Calculated properties

Zn3SSeTe (Imm2) by PET-OMat-S (machine-learned potential) → G_Hill 25.98 GPa, VRH-averaged elastic modulus E 67.19 GPa, Poisson's ratio (Voigt–Reuss–Hill average) 0.293, longitudinal sound velocity vl (polycrystalline) 4.235 km/s, polycrystalline transverse sound velocity 2.291 km/s, Debye temperature from elastic constants 262.8 K
Ta5Au (C2/m) by PET-OMat-S (machine-learned potential) → G_Hill 64.85 GPa, VRH-averaged elastic modulus E 175.1 GPa, Poisson's ratio (Voigt–Reuss–Hill average) 0.350, longitudinal sound velocity vl (polycrystalline) 4.090 km/s, polycrystalline transverse sound velocity 1.963 km/s, Debye temperature from elastic constants 250.2 K
rubidium sodium lithium arsenide RbNaLiAs (R3m) by PET-OMat-S (machine-learned potential) → G_Hill 7.29 GPa, VRH-averaged elastic modulus E 18.64 GPa, C11 37.76 GPa, C12 9.15 GPa, C13 5.13 GPa, C33 19.69 GPa
intermetallic YPd2Al3 (P6/mmm) by PET-OMAD-S (machine-learned potential) → G_Hill 64.24 GPa, VRH-averaged elastic modulus E 161.6 GPa, C11 181.4 GPa, C12 61.96 GPa, C13 72.01 GPa, C33 237.0 GPa
intermetallic Zr2AgIn (Cmmm) by PET-OMAD-S (machine-learned potential) → G_Hill 35.92 GPa, VRH-averaged elastic modulus E 96.35 GPa, Poisson's ratio (Voigt–Reuss–Hill average) 0.341, longitudinal sound velocity vl (polycrystalline) 4.225 km/s, polycrystalline transverse sound velocity 2.075 km/s, Debye temperature from elastic constants 254.9 K
Ca4Sr2P3At3 (C2/m) by PET-MAD-S 1.6+D3(BJ) (machine-learned potential) → G_Hill 17.48 GPa, VRH-averaged elastic modulus E 43.94 GPa, frequency of the highest optical mode at Γ in the computed cell 271.6 1/cm, E_mix (ref. Sr2PAt and Ca2PAt, both R-3m) 5.706 meV atom⁻¹, Poisson's ratio (Voigt–Reuss–Hill average) 0.257, longitudinal sound velocity vl (polycrystalline) 3.430 km/s
Ag2BeGeTe3Se (P1) by PET-OMAD-S (machine-learned potential) → G_Hill 17.32 GPa, VRH-averaged elastic modulus E 46.64 GPa, Poisson's ratio (Voigt–Reuss–Hill average) 0.347, longitudinal sound velocity vl (polycrystalline) 3.523 km/s, polycrystalline transverse sound velocity 1.706 km/s, Debye temperature from elastic constants 191.5 K
intermetallic AlLaPt (P4/nmm) by MACE-MPA-0 (machine-learned potential) → G_Hill 20.83 GPa, VRH-averaged elastic modulus E 57.64 GPa, C11 130.5 GPa, C12 43.44 GPa, C13 72.03 GPa, C33 108.2 GPa